Within HSE06, NbAlN [P4/nmm, no. 129] is found to have a ΔEf of -0.60 eV/atom.

Re₃Ru [Imm2, no. 44] was studied in r2SCAN, where its calculated bandgap energy equals 0.00 eV.

Within PET-OMat-S (machine-learned potential), Ba₂BiBr [R3̄m, no. 166] (biaxial ε∥ = -2%, (0001) plane) is found to have an E_strained − E_unstrained of 4.541 meV/atom and a ⟨σ∥⟩ (tension positive) of -0.808 GPa.

Ag3Cu5 [P2/m] was studied in PBEsol (remark: doubtful: the k-mesh, or the interpolation on it, may be too coarse), where its DOS near EF (about ±0.2 eV) equals 0.292 states/eV per atom.

Co₄Pd₃Cu [Immm, no. 71] was studied in MACE-MPA-0 (machine-learned potential), where its cell volume per atom equals 13.0 Å³ per atom.

Mg3RuPd2Sn3 [P-62m] was studied in SCAN (remark: doubtful), where its DOS near EF (about ±0.2 eV) equals 0.438 states/eV per atom.

Within PBEsol, Sc₆Zn₆SnPb₂ [C2/m, no. 12] is found to have a ΔEf of -0.42 eV/atom.

ScSb₃Se₄Te₂ [Cm, no. 8] was studied in r²SCAN+rVV10 (remark: doubtful: it includes the strain energy of another functional's geometry), where its ΔEf equals -0.60 eV/atom.

2H-SrNiO₃ (under uniaxial strain of -3% in the [11̄00] direction) was studied in r²SCAN+rVV10 (remark: doubtful), where its electron band mass equals 1.29 mₑ.

Y₂AuMg [Fm3̄m, no. 225] (+2% biaxial strain in (111), no Poisson relaxation) was studied in PBEsol, where its calculated bandgap energy equals 0.00 eV.

LuSb₂O₄Cl [P4/mmm, no. 123] was studied in revPBE0, where its calculated bandgap energy equals 2.51 eV.

Within HISS, AmS₂ [P2₁/m, no. 11] (remark: not the ground state) is found to have a maximum local spin moment of 5.741 Bohr magnetons.

Mo₃VSe₃Te₅ [P3m1, no. 156] (under 1.5 GPa pressure) was studied in HSE06, where its net spin moment equals 0.08 μ_B/atom.

Within PBEsol+D3(BJ), Na₂SrSe₂ [P3̄m1, no. 164] (biaxial ε∥ = -1%, (112̄0) plane) is found to have a directionally averaged hole effective mass (harmonic mean) of 0.697 mₑ, an E_strained − E_unstrained of 1.200 meV/atom and a ⟨σ∥⟩ (tension positive) of -0.697 GPa.

Al2PAs [Pmn21] was studied in evGW0@r²SCAN, where its calculated minimum direct band gap equals 2.516 eV.

Within r2SCAN, LiHfIrGe [F-43m] is found to have an electron band mass of 0.43 mₑ.

Within GLLB-SC, ordered Sn₀.₂₅Ge₀.₇₅O₂ [C2/m, no. 12] (under uniaxial strain of -2% in the [100] direction) is found to have a directionally averaged hole effective mass (harmonic mean) of 1.594 mₑ.

Within PET-OMat-S (machine-learned potential), AgHg2AlS4 [I-42m] is found to have an elastic stiffness constant C44 of 25.41 GPa, a ν (Hill average) of 0.351, a longitudinal acoustic velocity (polycrystalline average) of 3.746 km s⁻¹, a transverse acoustic velocity vT in polycrystalline form of 1.795 km s⁻¹ and a Debye temperature (elastic) of 207.8 K.

Within HSE06, Bi₂Sn₃Sb₆ [R3m, no. 160] is found to have a calculated bandgap energy of 0.00 eV.

LaRhP [P6₃/mmc, no. 194] was studied in r2SCAN, where its cell volume per atom equals 20.6 Å³ per atom.

Within LDA, VGa4 [Im-3m] (remark: doubtful: it includes the strain energy of another functional's geometry) is found to have a ΔEf of -0.05 eV/atom.

LiAlSiS₄ [I4̄, no. 82] was studied in r2SCAN (remark: doubtful), where its directionally averaged hole effective mass (harmonic mean) equals 1.580 mₑ.

Within PET-MAD-S 1.6 (machine-learned potential), TlVN₂ [Fd3̄m, no. 227] (remark: without LO-TO splitting) is found to have a highest optical phonon frequency at Γ of 1032 cm⁻¹.

Within DD-RSH-CAM, ordered In₀.₁₂₅Ga₀.₃₇₅Al₀.₅N [P3m1, no. 156] is found to have a calculated minimum direct band gap of 3.066 eV.

Within r2SCAN, NbV2Si [Ama2] (-0.5% biaxial strain in the (100) plane) is found to have a lattice parameter a of 4.895 Å, a lattice constant b of 6.774 Å, a lattice parameter c of 6.761 Å, a calculated density of 6.604 g cm⁻³, a mean NN distance of 2.434 Å and a shortest V–X distance (X in the first shell) of 2.317 Å.

V₂NiRh [Cmcm, no. 63] (under uniaxial strain of +2% in the [100] direction) was studied in r2SCAN, where its cell volume per atom equals 12.7 Å³ per atom.

MgPbSn₂Se₄ [P2/m, no. 10] was studied in HSE06, where its cell volume per atom equals 26.3 Å³ per atom.

SrO₄ [P2/m, no. 10] was studied in r²SCAN-L, where its calculated bandgap energy equals 0.00 eV.

Within HSE06+D3, PdTe₂Br₆ [P1̄, no. 2] (remark: doubtful: it relaxed to a cell whose proportions differ from the given one's by over 8%) is found to have a calculated bandgap energy of 2.13 eV.

ZrPd2O6 [P-31m] was studied in MACE-MPA-0+D3(BJ) (machine-learned potential), where its cell volume per atom equals 11.6 Å³ per atom.

Mg₂ZrMoN₄ [P2/m, no. 10] was studied in LAK, where its DOS near EF (about ±0.2 eV) equals 0.418 states/eV per atom.

Hf₄GaGeC₂ [P6̄m2, no. 187] was studied in TM (remark: doubtful: it includes the strain energy of another functional's geometry), where its ΔEf equals -0.91 eV/atom.